Within DFT (LDA), the (100) surface plane of tetragonal YbRu2Ge2 (space group I4/mmm, #139) (film 10.5 angstroms in thickness) (remark: doubtful) is found to have an electronic density of states near the Fermi level (within about 0.2 eV) of 0.555 states/eV per atom.
Rh substituting for Si (site 5 of 5) in SiC (space group P3m1) (1 in 20) was studied in DFT-HSE06 (remark: doubtful: it includes the strain energy of another functional's geometry), where its ΔE_sub equals 4.28 eV.
Within HSE03, N substituting for C in Mn3SnC (space group Pm-3m) (1 in 7) is found to have a net spin magnetization integrated over the cell of 64.44 μ_B and a max. atomic spin moment m_s of 3.000 μ_B.
Within r2SCAN+D3(BJ), a neutral missing calcium atom (v_{Ca}) (5-fold site) in orthorhombic Ca2CdAs2 (space group Cmc2_1, #36) (pure-element reservoirs, 30-atom supercell) (remark: doubtful: it includes the strain energy of another functional's geometry) is found to have an energy of formation of 4.77 eV.
Within DFT-HSE06, a neutral missing molybdenum atom (v_{Mo}) in cubic WMo3 (space group Pm-3n, #223) (W-rich case, periodic cell with 32 atoms) (remark: doubtful: it includes the strain energy of another functional's geometry) is found to have an energy of formation of 4.29 eV.
Within MS-B86bl, tetragonal Zr2TaSi2 (space group P4/mbm, #127) is found to have an electronic density of states near the Fermi level (within about 0.4 eV) of 0.459 states/eV per atom.
The (100) surface of La2YNi2B2N3 (space group I4/mmm) (3.6 Å film) was studied in DFT-r2SCAN (remark: doubtful), where its electronic density of states near the Fermi level (within about 0.2 eV) equals 0.439 states/eV per atom.
The (11-20) surface plane of trigonal Ag5Cu (space group P-3m1, #164) (film 8.5 angstroms in thickness) was studied in DFT-PBEsol (remark: doubtful), where its electronic density of states near the Fermi level (within about 0.2 eV) equals 0.218 states/eV per atom.